With PET-OMAD-S (machine-learned potential), we obtain for Y3Pd2Cd4 in C2/m, monoclinic (remark: without LO-TO splitting) a highest zone-center phonon of 193 cm-1.

With PBEsol, we obtain for Na2CdSnSSe3 in Cm, monoclinic (remark: without LO-TO splitting) a highest zone-center phonon of 320 cm-1.

Calculations on Co2AgCu in P4mm, tetragonal with LDA (remark: without LO-TO splitting) yield a highest zone-center phonon of 300 cm-1.

Calculations on Cs3TaO2S2 in Imm2 with PET-MAD-S 1.6 (machine-learned potential) (remark: doubtful: it relaxed to a cell whose proportions differ from the given one's by over 8%; without LO-TO splitting) yield a highest zone-center phonon of 842 cm-1.

Calculations on Ca3SrNb2O9 in P-3m1, trigonal with PBEsol (remark: without LO-TO splitting) yield a highest zone-center phonon of 872 cm-1.

With rVV10, we obtain for Co3PdSe4S4 in C2/m, monoclinic (remark: without LO-TO splitting) a highest zone-center phonon of 306 cm-1.

With rVV10, we obtain for P4SO6 in P21/c, monoclinic (at 3 GPa) (remark: without LO-TO splitting) a highest zone-center phonon of 902 cm-1.

Calculations on ScTaZn4 in P63mc with PBEsol (remark: without LO-TO splitting) yield a highest zone-center phonon of 294 cm-1.

With r2SCAN+D3(BJ), we obtain for C20H8Cl4N2 in P21/c, monoclinic (at 2 GPa) (remark: without LO-TO splitting) a highest zone-center phonon of 3248 cm-1.

With PBEsol, we obtain for PuRh3 in Pm-3m (+3.6% biaxial strain in the (111) plane, other dimensions held) (remark: without LO-TO splitting) a highest zone-center phonon of 152 cm-1.

With PBEsol, we obtain for Sr2Co3Sb4 in P-4m2, tetragonal (remark: without LO-TO splitting) a highest zone-center phonon of 280 cm-1.

Calculations on PbSbAsO6 in P312, trigonal with PBEsol (remark: without LO-TO splitting) yield a highest zone-center phonon of 671 cm-1.